Simulation summary

Formula; System; Functional; Remark; Result
the first transition state in the aqueous cleavage of the Si-O bond of Si(OSiH3)(OH)2-OSiH3 (a cluster model of SiO2) by water (helped by H2SO4); "3 further explicit waters, etchant at 1 mol/L, its parts already together, associative path; at this point: Si-O forms"; ωB97M-V/SMD//B3LYP-D4; -; "Si–O(leaving group) Wiberg bond index 0.63; IAO charge on the central Si atom 1.90 e; IAO charge q(O) of the leaving atom -1.01 e; WBI of the forming Si–O bond 0.21"
second intermediate in the aqueous cleavage of the Si-O bond of Si(OCH3)2(CH2OC(O)(C(CH3)(=CH2)))-OCH3 by acid hydrolysis with H3O⁺; "3 further explicit waters, etchant at 1 mol/L, associative path; at this point: adduct"; ωB97M-V/SMD//B3LYP-D4; -; "Si–O(leaving group) Wiberg bond index 0.37; IAO charge on the central Si atom 1.74 e; IAO charge q(O) of the leaving atom -0.56 e"
first transition state in the aqueous cleavage of the Si-O bond of Si(OSi(OH)3)2(OH)-OSi(OH)3 (a cluster model of SiO2) by HF with H3O⁺; "3 further explicit waters, etchant at 1 mol/L, its parts already together, associative path; at this point: Si-F forms and H transfer"; ωB97M-V/SMD//B3LYP-D4; -; "Si–O(leaving group) Wiberg bond index 0.68; IAO charge on the central Si atom 1.93 e; IAO charge q(O) of the leaving atom -1.01 e; WBI of the forming Si–F bond 0.25"
second intermediate in the aqueous cleavage of the Si-O bond of SiH3-OH by HF2⁻; "3 further explicit waters, etchant at 1 mol/L, associative path; at this point: adduct"; ωB97M-V/SMD//B3LYP-D4; -; "Si–O(leaving group) Wiberg bond index 0.33; IAO charge on the central Si atom 1.06 e; IAO charge q(O) of the leaving atom -0.75 e; Si-F Wiberg bond order (new bond) 0.47"
second transition state in the aqueous cleavage of the Si-O bond of SiF3-OSiH3 (a cluster model of SiO2) by water (helped by ethylenediamine); "3 further explicit waters, etchant at 1 mol/L, associative path; at this point: Si-O forms and H transfer"; ωB97M-V/SMD//B3LYP-D4; -; "Si–O(leaving group) Wiberg bond index 0.58; IAO charge on the central Si atom 1.98 e; IAO charge q(O) of the leaving atom -1.02 e; WBI of the forming Si–O bond 0.07"
the third intermediate in the aqueous cleavage of the Si-O bond of SiF3-OB(OH)3⁻ (a cluster model of borosilicate glass) by F⁻; "3 further explicit waters, etchant at 1 mol/L, associative path; at this point: adduct"; ωB97M-V/SMD//B3LYP-D4; continuum solvation is poor at so high a charge; "Si–O(leaving group) Wiberg bond index 0.41; IAO charge on the central Si atom 1.96 e; IAO charge q(O) of the leaving atom -0.74 e"
intermediate state in Si-O bond cleavage by H2F3⁻(aq) in SiO2 represented by the cluster Si(OSiH3)3-OH; "3 further explicit waters, etchant at 1 mol/L, associative path; at this point: adduct"; ωB97M-V/SMD//B3LYP-D4; -; "Si–O(leaving group) Wiberg bond index 0.43; IAO charge on the central Si atom 1.91 e; IAO charge q(O) of the leaving atom -0.72 e; Si-F Wiberg bond order (new bond) 0.47"
first transition state in the aqueous cleavage of the Si-O bond of Si(OH)2-O in the ring Si(OH)2O(Si(OH)2O)2 (a cluster model of strained SiO2) by F⁻; "3 further explicit waters, etchant at 1 mol/L, associative path; at this point: Si-F forms"; ωB97M-V/SMD//B3LYP-D4; -; "Si–O(leaving group) Wiberg bond index 0.67; IAO charge on the central Si atom 1.91 e; IAO charge q(O) of the leaving atom -1.03 e; WBI of the forming Si–F bond 0.25"
third transition state in the aqueous cleavage of the Si-O bond of Si(OSiH3)F2-OSiH3 (a cluster model of SiO2) by two HF; "3 further explicit waters, etchant at 1 mol/L, its parts already together, associative path; at this point: Si-O breaks"; ωB97M-V/SMD//B3LYP-D4; -; "Si–O(leaving group) Wiberg bond index 0.23; IAO charge on the central Si atom 2.07 e; IAO charge q(O) of the leaving atom -0.87 e"
the third transition state in the aqueous cleavage of the Si-O bond of Si(OH)3-OSi(OH)3 (a cluster model of SiO2) by HF with H3O⁺; "3 further explicit waters, etchant at 1 mol/L, its parts already together, associative path; at this point: H transfer"; ωB97M-V/SMD//B3LYP-D4; -; "Si–O(leaving group) Wiberg bond index 0.40; IAO charge on the central Si atom 1.93 e; IAO charge q(O) of the leaving atom -0.92 e"
first activated complex in the rupture of the Si-O bond of the SiO2 model cluster SiF3-OSiH3 by the combined action of HF and H3O⁺ in aqueous medium; "3 further explicit waters, etchant at 1 mol/L, its parts already together, associative path; at this point: Si-F forms and H transfer"; ωB97M-V/SMD//B3LYP-D4; -; "Si–O(leaving group) Wiberg bond index 0.78; IAO charge on the central Si atom 2.09 e; IAO charge q(O) of the leaving atom -1.02 e; WBI of the forming Si–F bond 0.18"
third transition state in the aqueous cleavage of the Si-O bond of Si(OSi(OH)3)(OH)2-OSi(OH)3 (a cluster model of SiO2) by HF2⁻; "3 further explicit waters, etchant at 1 mol/L, associative path; at this point: Si-O breaks"; ωB97M-V/SMD//B3LYP-D4; -; "Si–O(leaving group) Wiberg bond index 0.19; IAO charge on the central Si atom 1.96 e; IAO charge q(O) of the leaving atom -0.88 e"